First-principles data

## zinc oxide (ZnO), Ni atom occupying a Zn lattice site, charge +1, spin 3/2, about C3v symmetry, nucleus: Zn with 4 O at 1.96 to 2.03 Å, 3.22 Å from the atom with the most spin, mean of 3 alike
r²SCAN on HSE06 geometries results
remark: the isotropic part lacks core polarization
⁶⁷Zn Fermi contact parameter a: -1.16 MHz
axial hyperfine parameter b(⁶⁷Zn) (where A∥ = a + 2b): 0.31 MHz

## IGZO (InGaZnO$_{4}$) (P2/m, #10), vacant Zn site, Ga and Zn ordered in rows, charge +1, spin 1/2, about C1 symmetry, nucleus: Zn with 5 O at 1.95 to 2.21 Å, 2.87 Å from the atom with the most spin
r²SCAN on HSE06 geometries results
remark: the state is in doubt; the isotropic part lacks core polarization
⁶⁷Zn Fermi contact parameter a: -1.62 MHz
axial hyperfine parameter b(⁶⁷Zn) (where A∥ = a + 2b): 1.78 MHz

## 4H-silicon carbide, Zn atom occupying a Si lattice site, 4H polytype, charge +1, spin 3/2, on the hexagonal site of Si, about C3v symmetry, nucleus: Zn with 4 C at 2.06 to 2.08 Å, part of the defect, 2.06 Å from the atom with the most spin
r²SCAN on HSE06 geometries results
remark: the isotropic part lacks core polarization
⁶⁷Zn Fermi contact parameter a: -37.2 MHz
axial hyperfine parameter b(⁶⁷Zn) (where A∥ = a + 2b): -0.19 MHz

## silicon (Si), substitutional As complexed with substitutional Zn, charge 0, spin 1/2, about Cs symmetry, nucleus: Zn with 3 Si at 2.34 to 2.42 Å and 1 As at 2.45 Å, part of the defect, 2.41 Å from the atom with the most spin
PBEsol on HSE06 geometries results
remark: the isotropic part lacks core polarization
⁶⁷Zn Fermi contact parameter a: -5.05 MHz
axial hyperfine parameter b(⁶⁷Zn) (where A∥ = a + 2b): 7.18 MHz

## bixbyite indium oxide (Ia-3, #206), Zn atom occupying an In lattice site complexed with interstitial H, charge +1, spin 1/2, on the In site with 6 O at a mean 2.19 Å, about C1 symmetry, nucleus: Zn with 4 O at 1.97 to 2.12 Å, part of the defect, 2.61 Å from the atom with the most spin
HSE06 results
remark: the isotropic part lacks core polarization
⁶⁷Zn Fermi contact parameter a: -20.3 MHz
axial hyperfine parameter b(⁶⁷Zn) (where A∥ = a + 2b): 1.38 MHz

## β-Ga2O3 (C2/m), Zn on Ga's site, charge +1, spin 1, on the Ga site with 4 O at a mean 1.84 Å, about Cs symmetry, nucleus: Zn with 4 O at 1.85 to 2.01 Å, part of the defect, 2.01 Å from the atom with the most spin
HSE06 results
remark: the isotropic part lacks core polarization
⁶⁷Zn Fermi contact parameter a: -12.5 MHz
axial hyperfine parameter b(⁶⁷Zn) (where A∥ = a + 2b): 0.65 MHz